Relaxed structures from a DFT study of CCHCHCHCCC adsorbed on Al/Ru-terminated RuAl(110)

They can include metastable forms and reference structures, such as a clean host or a free molecule. Learned potentials proposed many of the starting structures, and made any amorphous part.

A slab (Al32C7H3Ru32), relaxed in rev-vdW-DF2 with the first 32 atoms held:
74
Lattice="10.3674 0 0 -3.4558 9.7744 0 0 0 25" pbc="T T F"
Ru 0.864 1.222 6
Al 3.456 1.222 6
Ru 6.048 1.222 6
Al 8.639 1.222 6
Al 0 3.665 6
Ru 2.592 3.665 6
Al 5.184 3.665 6
Ru 7.776 3.665 6
Ru -0.864 6.109 6
Al 1.728 6.109 6
Ru 4.32 6.109 6
Al 6.912 6.109 6
Al -1.728 8.553 6
Ru 0.864 8.553 6
Al 3.456 8.553 6
Ru 6.048 8.553 6
Al 0 0 8.116
Ru 2.592 0 8.116
Al 5.184 0 8.116
Ru 7.776 0 8.116
Ru -0.864 2.444 8.116
Al 1.728 2.444 8.116
Ru 4.32 2.444 8.116
Al 6.912 2.444 8.116
Al -1.728 4.887 8.116
Ru 0.864 4.887 8.116
Al 3.456 4.887 8.116
Ru 6.048 4.887 8.116
Ru -2.592 7.331 8.116
Al 0 7.331 8.116
Ru 2.592 7.331 8.116
Al 5.184 7.331 8.116
Ru 0.851 1.227 10.246
Al 3.456 1.241 10.204
Ru 6.061 1.215 10.215
Al 8.649 1.206 10.222
Al 5.148 3.647 10.193
Ru 7.756 3.617 10.177
Al -0.009 3.668 10.223
Ru 2.556 3.686 10.223
Ru -0.849 6.106 10.227
Al 1.751 6.148 10.205
Ru 4.343 6.101 10.213
Al 6.926 6.127 10.225
Al -1.719 8.541 10.241
Al 3.463 8.538 10.169
Ru 0.868 8.573 10.194
Ru 6.063 8.553 10.255
Al 8.358 4.786 12.194
Al 5.219 0.034 12.346
Ru 2.64 0.054 12.306
Ru 4.293 2.449 12.319
Al 1.713 2.468 12.323
Al 6.84 2.455 12.308
Al 3.344 4.902 12.345
Ru 5.895 4.869 12.282
Ru 0.786 4.962 12.338
Ru 2.718 7.412 12.291
Ru 7.843 0.012 12.381
Ru -2.392 7.255 12.434
Al 5.316 7.332 12.364
Al 0.18 7.478 12.374
Al -3.352 9.732 12.36
Ru 9.468 2.487 12.552
C -0.957 6.069 13.463
C 8.984 0.936 13.715
C -0.556 4.855 13.906
C -0.755 3.536 14.342
C 9.012 0.73 15.101
H 5.311 9.511 15.492
C -0.813 3.083 15.655
C 9.285 1.753 16.009
H -0.647 3.805 16.46
H 9.257 1.506 17.073

A slab (Al32C7H3Ru32), relaxed in rev-vdW-DF2 with the first 32 atoms held:
74
Lattice="10.3674 0 0 -3.4558 9.7744 0 0 0 25" pbc="T T F"
Ru 0.864 1.222 6
Al 3.456 1.222 6
Ru 6.048 1.222 6
Al 8.639 1.222 6
Al 0 3.665 6
Ru 2.592 3.665 6
Al 5.184 3.665 6
Ru 7.776 3.665 6
Ru -0.864 6.109 6
Al 1.728 6.109 6
Ru 4.32 6.109 6
Al 6.912 6.109 6
Al -1.728 8.553 6
Ru 0.864 8.553 6
Al 3.456 8.553 6
Ru 6.048 8.553 6
Al 0 0 8.116
Ru 2.592 0 8.116
Al 5.184 0 8.116
Ru 7.776 0 8.116
Ru -0.864 2.444 8.116
Al 1.728 2.444 8.116
Ru 4.32 2.444 8.116
Al 6.912 2.444 8.116
Al -1.728 4.887 8.116
Ru 0.864 4.887 8.116
Al 3.456 4.887 8.116
Ru 6.048 4.887 8.116
Ru -2.592 7.331 8.116
Al 0 7.331 8.116
Ru 2.592 7.331 8.116
Al 5.184 7.331 8.116
Al 3.459 1.201 10.218
Ru 6.04 1.221 10.221
Al 8.618 1.212 10.175
Ru 0.865 1.252 10.197
Ru 2.601 3.646 10.221
Al 0.014 3.685 10.232
Al 5.196 3.676 10.239
Ru 7.778 3.67 10.221
Ru -0.872 6.136 10.215
Al 1.726 6.096 10.188
Ru 4.313 6.084 10.201
Ru 0.871 8.54 10.195
Al -1.714 8.581 10.196
Al 3.448 8.566 10.241
Ru 6.059 8.553 10.237
Al 6.888 6.112 10.261
Al 8.591 4.975 12.172
Al 5.011 7.294 12.197
Al 0.073 0.025 12.303
Ru -0.825 2.424 12.34
Al 1.8 2.39 12.325
Ru 4.352 2.403 12.3
Al 6.923 2.473 12.307
Ru 2.487 7.22 12.305
Al -0.043 7.329 12.32
Ru -0.848 9.746 12.308
Al 1.751 9.724 12.331
Ru 7.826 0.062 12.423
Ru 0.914 4.828 12.43
Al 3.519 4.825 12.356
Ru 7.755 7.36 12.467
Ru 6.078 4.913 12.559
C -0.591 4.004 13.528
C 5.367 8.823 13.689
C 6.657 6.53 13.99
C 6.229 7.852 13.977
C -1.543 4.615 14.342
C 7.381 4.257 14.477
C 6.455 5.324 14.709
H 7.131 3.279 14.903
H -1.246 5.508 14.911
H 5.622 5.222 15.41

A slab (Al32C7H3Ru32), relaxed in rev-vdW-DF2 with the first 32 atoms held:
74
Lattice="10.3674 0 0 -3.4558 9.7744 0 0 0 25" pbc="T T F"
Ru 0.864 1.222 6
Al 3.456 1.222 6
Ru 6.048 1.222 6
Al 8.639 1.222 6
Al 0 3.665 6
Ru 2.592 3.665 6
Al 5.184 3.665 6
Ru 7.776 3.665 6
Ru -0.864 6.109 6
Al 1.728 6.109 6
Ru 4.32 6.109 6
Al 6.912 6.109 6
Al -1.728 8.553 6
Ru 0.864 8.553 6
Al 3.456 8.553 6
Ru 6.048 8.553 6
Al 0 0 8.116
Ru 2.592 0 8.116
Al 5.184 0 8.116
Ru 7.776 0 8.116
Ru -0.864 2.444 8.116
Al 1.728 2.444 8.116
Ru 4.32 2.444 8.116
Al 6.912 2.444 8.116
Al -1.728 4.887 8.116
Ru 0.864 4.887 8.116
Al 3.456 4.887 8.116
Ru 6.048 4.887 8.116
Ru -2.592 7.331 8.116
Al 0 7.331 8.116
Ru 2.592 7.331 8.116
Al 5.184 7.331 8.116
Ru 0.884 1.21 10.192
Ru 6.071 1.212 10.209
Al 8.658 1.243 10.194
Al 3.464 1.251 10.209
Al -0.001 3.646 10.218
Ru 2.587 3.677 10.198
Al 5.184 3.668 10.217
Ru 7.773 3.67 10.2
Ru -0.875 6.082 10.172
Al 1.739 6.119 10.211
Ru 4.3 6.12 10.241
Al 6.902 6.105 10.187
Al -1.74 8.539 10.234
Ru 6.033 8.556 10.249
Al 3.447 8.545 10.257
Ru 0.856 8.567 10.27
Al 0.044 7.107 12.197
Al 0.01 0.029 12.275
Al 5.165 0.128 12.299
Al 1.721 2.392 12.335
Al 6.896 2.448 12.343
Ru 9.501 2.433 12.305
Ru 4.304 2.5 12.303
Ru 0.962 4.817 12.291
Al -1.665 4.86 12.332
Al 3.51 4.931 12.342
Ru 6.127 4.883 12.298
Al 5.249 7.244 12.326
Ru 2.59 0.001 12.383
Ru 7.82 0.017 12.385
Ru -2.553 7.32 12.411
Ru 2.536 7.507 12.619
C -1.201 8.062 13.627
C 4.052 8.253 13.641
C 0.012 8.518 13.91
C 1.409 8.471 14.178
C 4.276 9.029 14.796
H 5.297 9.189 15.152
C 1.875 9.171 15.309
C 3.208 9.443 15.607
H 1.117 9.568 15.992
H 6.889 0.226 16.519

A slab (Al32C7H3Ru32), relaxed in rev-vdW-DF2 with the first 32 atoms held:
74
Lattice="10.3674 0 0 -3.4558 9.7744 0 0 0 25" pbc="T T F"
Ru 0.864 1.222 6
Al 3.456 1.222 6
Ru 6.048 1.222 6
Al 8.639 1.222 6
Al 0 3.665 6
Ru 2.592 3.665 6
Al 5.184 3.665 6
Ru 7.776 3.665 6
Ru -0.864 6.109 6
Al 1.728 6.109 6
Ru 4.32 6.109 6
Al 6.912 6.109 6
Al -1.728 8.553 6
Ru 0.864 8.553 6
Al 3.456 8.553 6
Ru 6.048 8.553 6
Al 0 0 8.116
Ru 2.592 0 8.116
Al 5.184 0 8.116
Ru 7.776 0 8.116
Ru -0.864 2.444 8.116
Al 1.728 2.444 8.116
Ru 4.32 2.444 8.116
Al 6.912 2.444 8.116
Al -1.728 4.887 8.116
Ru 0.864 4.887 8.116
Al 3.456 4.887 8.116
Ru 6.048 4.887 8.116
Ru -2.592 7.331 8.116
Al 0 7.331 8.116
Ru 2.592 7.331 8.116
Al 5.184 7.331 8.116
Ru 0.863 1.228 10.211
Al 3.454 1.226 10.184
Ru 6.045 1.226 10.228
Al 8.624 1.226 10.185
Al -0.003 3.674 10.221
Ru 2.594 3.655 10.206
Al 5.187 3.666 10.238
Ru 7.758 3.655 10.235
Ru -0.887 6.133 10.209
Al 1.714 6.098 10.211
Ru 4.309 6.108 10.225
Al 6.906 6.058 10.217
Al -1.694 8.577 10.225
Ru 0.87 8.554 10.241
Al 3.454 8.569 10.245
Ru 6.09 8.563 10.189
Al 5.332 7.343 12.128
Al 5.135 0.028 12.32
Al 10.316 0.05 12.284
Ru 4.231 2.411 12.303
Ru 9.421 2.398 12.294
Al -1.648 4.831 12.285
Ru 0.903 4.863 12.31
Al 0.092 7.287 12.308
Al 1.653 2.43 12.367
Al 6.823 2.429 12.389
Al 3.473 4.869 12.354
Ru -2.51 7.256 12.42
Ru 2.642 7.331 12.418
Ru 4.302 9.756 12.448
Ru -0.921 9.742 12.469
Ru 6.076 4.897 12.551
C 4.008 8.283 13.671
C -1.9 8.704 13.725
C 4.127 6.929 13.907
C 5.156 5.996 13.971
C 7.579 6.548 14.527
C 7.486 7.992 14.468
C 6.402 5.662 14.606
H 6.573 8.503 14.81
H -1.846 6.118 14.884
H 6.405 4.885 15.377
